When the band of the umbrella of CH3 bonded to Si (mixed with the twist of CH2 bonded to C and N; 3 modes per cell) at the reacting site after the step O-H* + SiMe3(NC4H8) → O-SiMe2(NC4H8)* + CH4 on a-SiO$_2$ (4.1 OH/nm²) (1.5 nm² cell) is calculated with r2SCAN+rVV10 (remark: such values missed their lab check in r2SCAN+rVV10; one small patch, and a learned potential made the glass; the product may have lower forms), the ν̃_harm of the band's lowest-wavenumber component is 1272 cm^-1 and the harmonic wavenumber of the highest mode in the band is 1280 cm^-1.